Calculated properties

Q: What does RPBE//rev-vdW-DF2 give for the reaction Mo(cyclo[C(CHCH3)CHCHCHCHCH])(PhEt)* → Mo(PhEt)* + cyclo[C(CHCH3)CHCHCHCHCH]* on Mo(110) (PhEt: ethylbenzene) (remark: this method puts whole depositions too far uphill)?
A: The reaction energy relative to isolated adsorbed species, without coadsorbate interactions is -0.69 eV.

Q: What does rev-vdW-DF2//r²SCAN+rVV10 give for the reaction Hf(NMe2)4 → C8H23HfN4* + H* (by C-H scission; Hf(NMe2)4 = tetrakis(dimethylamido)hafnium) at a full inhibitor layer of trimethoxy(propyl)silane (bound by Si(nPr)(OMe)3 → SiC6H15O3* + ½ H2; 1.9 per nm²), less one molecule per cell, on bare Ru(0001) (1.57 nm² cell) (remark: not checked against measurements)?
A: The ΔE, separated reactants → adsorbed products is -1.93 eV.